formula  symmetry  system  method  result
Ag3Au2 intermetallic  C2/m  -  r2SCAN+rVV10  ρ 13.99 g/cc; E_compound − E_competing phases 3 meV per atom; cohesive energy E_c 3.49 eV atom⁻¹; Fermi-level density of states 0.25 per eV per atom
Ti8Si  I4/mmm  (110) surface  RPBE  RPBE ΔE_ads(*H) -0.847 eV
Zn2Sn2Sb3P  C2  -  DFT-r2SCAN  G-modulus 30 GPa; Young's modulus E 76 GPa
cadmium titanium nitride (CdTi6N4)  Cmcm  -  r2SCAN+rVV10  G-modulus 119 GPa; Young's modulus E 300 GPa